formula & space group & functional & result \\
\hline
Au₃ZrTe₄ & #215 & r2SCAN+rVV10 & occupation n_5p per Te atom 4.3; normalized first moment of the occupied Te 5p projected density of states about EF -2.78 eV \\
Cs₃Er₃US₈ & #166 & r2SCAN+rVV10 & occupation n_3p per S atom 4.8; VBM-referenced center of mass of the occupied S 3p partial DOS -2.73 eV \\
Ba2PtSn3 & Fmmm & r²SCAN & occupation n_5p per Ba atom 6.0; normalized first moment of the occupied Ba 5p projected density of states about EF -13.76 eV; occupation n_5d per Pt atom 9.3; normalized first moment of the occupied Pt 5d projected density of states about EF -2.75 eV; occupation n_5s per Sn atom 1.5; normalized first moment of the occupied Sn 5s projected density of states about EF -7.30 eV \\
Sc₅CN₄ & #87 & r²SCAN & occupation n_3d per Sc atom 1.5; normalized first moment of the occupied Sc 3d projected density of states about EF -2.15 eV; occupation n_2p per C atom 3.3; normalized first moment of the occupied C 2p projected density of states about EF -1.11 eV; occupation n_2p per N atom 4.2; normalized first moment of the occupied N 2p projected density of states about EF -2.30 eV \\
CaPdZnSn2 & I-4m2 & r²SCAN & occupation n_4d per Pd atom 9.4; normalized first moment of the occupied Pd 4d projected density of states about EF -3.07 eV; occupation n_3d per Zn atom 10; normalized first moment of the occupied Zn 3d projected density of states about EF -7.65 eV; occupation n_5s per Sn atom 1.5; normalized first moment of the occupied Sn 5s projected density of states about EF -7.72 eV \\
Cs2La2HfSe6 & C2/m & r2SCAN+rVV10 & occupation n_4p per Se atom 4.8; VBM-referenced center of mass of the occupied Se 4p partial DOS -1.40 eV \\
ludlamite Fe₃(PO₄)₂·4H₂O & - & r2SCAN+U & occupation n_2p per O atom 5.1; VBM-referenced center of mass of the occupied O 2p partial DOS -4.91 eV \\
Na₂RhH₂F₈ & #12 & r²SCAN & occupation n_4d per Rh atom 6.6; VBM-referenced center of mass of the occupied Rh 4d partial DOS -3.18 eV; occupation n_1s per H atom 0.3; VBM-referenced center of mass of the occupied H 1s partial DOS -7.27 eV; occupation n_2p per F atom 5.6; VBM-referenced center of mass of the occupied F 2p partial DOS -3.63 eV \\
YPdIn & #62 & r²SCAN & occupation n_5p per In atom 2.3; normalized first moment of the occupied In 5p projected density of states about EF -2.58 eV \\
Sr₆Pd₃Ga & #11 & r²SCAN & occupation n_4d per Pd atom 9.7; normalized first moment of the occupied Pd 4d projected density of states about EF -2.79 eV; occupation n_4s per Ga atom 1.7; normalized first moment of the occupied Ga 4s projected density of states about EF -5.92 eV; occupation n_4p per Ga atom 3.0; normalized first moment of the occupied Ga 4p projected density of states about EF -1.26 eV \\
Hf2RhIrBi2 & Pm & r²SCAN & occupation n_5d per Hf atom 2.9; VBM-referenced center of mass of the occupied Hf 5d partial DOS -2.40 eV; occupation n_4d per Rh atom 8.4; VBM-referenced center of mass of the occupied Rh 4d partial DOS -2.82 eV; occupation n_5d per Ir atom 8.1; VBM-referenced center of mass of the occupied Ir 5d partial DOS -2.97 eV \\
AgCrSnS₃ & #63 & r²SCAN & occupation n_5p per Sn atom 2.0; occupation n_3p per S atom 4.7; VBM-referenced center of mass of the occupied S 3p partial DOS -3.22 eV \\
La₂PdGe₃ & #69 & r²SCAN & occupation n_5d per La atom 2.0; normalized first moment of the occupied La 5d projected density of states about EF -2.36 eV; occupation n_4f per La atom 0.2; normalized first moment of the occupied La 4f projected density of states about EF -1.87 eV; occupation n_4d per Pd atom 9.3; normalized first moment of the occupied Pd 4d projected density of states about EF -3.52 eV \\
TaCo₂B₂ & #36 & r²SCAN & occupation n_5d per Ta atom 3.9; normalized first moment of the occupied Ta 5d projected density of states about EF -3.50 eV; occupation n_3d per Co atom 7.8; normalized first moment of the occupied Co 3d projected density of states about EF -2.42 eV; occupation n_2p per B atom 2.7; normalized first moment of the occupied B 2p projected density of states about EF -4.67 eV \\
TaMo2Te6 & C2/m & r2SCAN+rVV10 & occupation n_5d per Ta atom 4.2; normalized first moment of the occupied Ta 5d projected density of states about EF -2.73 eV; occupation n_4d per Mo atom 5.4; normalized first moment of the occupied Mo 4d projected density of states about EF -2.68 eV; occupation n_5s per Te atom 1.8; normalized first moment of the occupied Te 5s projected density of states about EF -11.65 eV \\
YFe₃Ge₂ & #12 & r²SCAN & occupation n_4p per Ge atom 3.2; normalized first moment of the occupied Ge 4p projected density of states about EF -3.53 eV \\
MgScNpO₆ & #163 & r²SCAN & occupation n_2p per O atom 4.7; VBM-referenced center of mass of the occupied O 2p partial DOS -2.21 eV \\
Rb3Ce(PO4)2 & P-3m1 & r2SCAN+U & occupation n_4p per Rb atom 6.0; VBM-referenced center of mass of the occupied Rb 4p partial DOS -11.42 eV; occupation n_5d per Ce atom 1.2; VBM-referenced center of mass of the occupied Ce 5d partial DOS -5.95 eV; occupation n_4f per Ce atom 1.2; VBM-referenced center of mass of the occupied Ce 4f partial DOS -0.30 eV \\
TiTe & I41md & r²SCAN & occupation n_3d per Ti atom 3.1; normalized first moment of the occupied Ti 3d projected density of states about EF -1.98 eV; occupation n_5s per Te atom 1.7; normalized first moment of the occupied Te 5s projected density of states about EF -12.68 eV; occupation n_5p per Te atom 4.4; normalized first moment of the occupied Te 5p projected density of states about EF -4.45 eV \\
CsCuNiF₅ & #74 & r2SCAN+U & occupation n_2p per F atom 5.7; VBM-referenced center of mass of the occupied F 2p partial DOS -3.01 eV \\
Ce7Ni3 & P63mc & r²SCAN & occupation n_5d per Ce atom 2.4; normalized first moment of the occupied Ce 5d projected density of states about EF -1.53 eV; occupation n_4f per Ce atom 1.1; normalized first moment of the occupied Ce 4f projected density of states about EF -0.42 eV; occupation n_3d per Ni atom 8.8; normalized first moment of the occupied Ni 3d projected density of states about EF -2.31 eV \\
CH3NdO7S & P41 & r2SCAN+rVV10 & occupation n_5d per Nd atom 1.1; VBM-referenced center of mass of the occupied Nd 5d partial DOS -3.90 eV; occupation n_1s per H atom 0.5; VBM-referenced center of mass of the occupied H 1s partial DOS -6.14 eV; occupation n_2p per C atom 1.9; VBM-referenced center of mass of the occupied C 2p partial DOS -5.89 eV \\
C₅H₈N₁₀ & #4 & r2SCAN+rVV10 & occupation n_2p per C atom 2.2; VBM-referenced center of mass of the occupied C 2p partial DOS -5.32 eV; occupation n_1s per H atom 0.5; VBM-referenced center of mass of the occupied H 1s partial DOS -7.12 eV; occupation n_2p per N atom 3.6; VBM-referenced center of mass of the occupied N 2p partial DOS -4.13 eV \\
NaNiH3 & Pm-3m & r²SCAN & occupation n_3d per Ni atom 8.8; VBM-referenced center of mass of the occupied Ni 3d partial DOS -2.12 eV; occupation n_1s per H atom 1.4; VBM-referenced center of mass of the occupied H 1s partial DOS -4.76 eV \\
Cs2VH4F10 & P21/c & r2SCAN+U & occupation n_5p per Cs atom 6.0; VBM-referenced center of mass of the occupied Cs 5p partial DOS -5.89 eV; occupation n_3d per V atom 2.7; VBM-referenced center of mass of the occupied V 3d partial DOS -3.97 eV; occupation n_1s per H atom 0.3; VBM-referenced center of mass of the occupied H 1s partial DOS -7.32 eV \\
CaPtZn₂Ge & #44 & r²SCAN & occupation n_4p per Ge atom 3.8; normalized first moment of the occupied Ge 4p projected density of states about EF -3.18 eV \\
BeSnN₂ & #33 & r²SCAN & occupation n_5s per Sn atom 0.9; VBM-referenced center of mass of the occupied Sn 5s partial DOS -7.62 eV; occupation n_5p per Sn atom 1.1; VBM-referenced center of mass of the occupied Sn 5p partial DOS -3.38 eV; occupation n_2p per N atom 4.2; VBM-referenced center of mass of the occupied N 2p partial DOS -2.79 eV \\
Sc₄Ru₃Pt & #166 & r²SCAN & occupation n_3d per Sc atom 1.8; normalized first moment of the occupied Sc 3d projected density of states about EF -2.01 eV; occupation n_4d per Ru atom 7.6; normalized first moment of the occupied Ru 4d projected density of states about EF -1.72 eV; occupation n_5d per Pt atom 8.9; normalized first moment of the occupied Pt 5d projected density of states about EF -3.78 eV \\
Pd₈Ga₂Sb & #12 & r²SCAN & occupation n_5s per Sb atom 1.5; normalized first moment of the occupied Sb 5s projected density of states about EF -10.33 eV; occupation n_5p per Sb atom 3.2; normalized first moment of the occupied Sb 5p projected density of states about EF -4.48 eV \\
Mn2Ni3P & R-3m & r²SCAN & occupation n_3d per Mn atom 5.5; normalized first moment of the occupied Mn 3d projected density of states about EF -3.16 eV; occupation n_3d per Ni atom 8.9; normalized first moment of the occupied Ni 3d projected density of states about EF -2.27 eV; occupation n_3p per P atom 3.9; normalized first moment of the occupied P 3p projected density of states about EF -5.80 eV \\
LaMgAg2 & R-3m & r²SCAN & occupation n_5d per La atom 2.6; normalized first moment of the occupied La 5d projected density of states about EF -1.79 eV; occupation n_4f per La atom 0.1; normalized first moment of the occupied La 4f projected density of states about EF -2.00 eV; occupation n_4d per Ag atom 9.8; normalized first moment of the occupied Ag 4d projected density of states about EF -5.17 eV \\
LiTl₃Te₂Se₆ & #12 & r2SCAN+rVV10 & occupation n_4p per Se atom 4.5; VBM-referenced center of mass of the occupied Se 4p partial DOS -2.62 eV \\